Computed values

When neutral V_{As} in GaAl3N3As (P3m1, No. 156) (32-site supercell) is calculated with HSE06 hybrid DFT, the mean density of states in a window of roughly ±0.4 eV centred on E_F is 0.120 states/eV per atom.
We ran GGA-PBEsol on neutral V_{Ru} in RuCo2Ni (P4/mmm, No. 123) (32-site supercell) and found that its mean density of states in a window of roughly ±0.4 eV centred on E_F is 1.482 states/eV per atom, its spin polarization near E_F is -6.57 %, its net magnetic moment of the simulation cell (spin only) is 26.96 μ_B and its largest local magnetic moment (spin contribution) is 1.386 μ_B.
When Zr6Ti12O (R-3m, No. 166) is calculated with MGGAC, the mean density of states in a window of roughly ±0.4 eV centred on E_F is 0.917 states/eV per atom.
When CaFeNiSi2 (I-4m2) is calculated with DFT-LDA, the mean density of states in a window of roughly ±0.4 eV centred on E_F is 0.619 states/eV per atom.
We ran BEEF-vdW on neutral Sc_{i} in ScCuIn (P63/mmc, No. 194) (36-site supercell) and found that its mean density of states in a window of roughly ±0.4 eV centred on E_F is 0.702 states/eV per atom.
When CaMo2Ge2C (P4/mmm, No. 123) is calculated with HSE06 hybrid DFT, the mean density of states in a window of roughly ±0.4 eV centred on E_F is 0.297 states/eV per atom.
When Sn_{Ni} in NiSe2 (I41/amd, No. 141) (1/8 substitution) is calculated with r2SCAN meta-GGA, the mean density of states in a window of roughly ±0.4 eV centred on E_F is 0.378 states/eV per atom.
We ran r²SCAN+SOC on Si8C7Ge (Pmm2, No. 25) and found that its mean density of states in a window of roughly ±0.4 eV centred on E_F is 0.063 states/eV per atom.
When Cd_{In} (site 3 of 6) in In3N2P (P3m1, No. 156) (1/18 substitution) is calculated with r2SCAN meta-GGA, the mean density of states in a window of roughly ±0.4 eV centred on E_F is 0.094 states/eV per atom.
When Sb substituting for As in Sc4AsTe3 (Cmmm) (1 in 4) is calculated with r2SCAN meta-GGA, the mean density of states in a window of roughly ±0.4 eV centred on E_F is 0.596 states/eV per atom.
When a neutral Pd vacancy in Cs2PdAuO4 (Amm2) (32-atom cell) is calculated with r²SCAN+SOC, the mean density of states in a window of roughly ±0.4 eV centred on E_F is 0.649 states/eV per atom.
We ran HSE06 hybrid DFT on Ti2Ta3Ge3 (P63/mcm) (remark: doubtful: a reported test of magnetic order or of stability may not show what is said of it) and found that its mean density of states in a window of roughly ±0.4 eV centred on E_F is 0.554 states/eV per atom.